BaNiP in Pnma, #62 | r²SCAN | formation energy -0.96 eV/atom
beta-zirconium nitride chloride, (0001)-oriented surface | r2SCAN+rVV10 | semilocal ionisation energy 6.73 eV | semilocal electron affinity 4.68 eV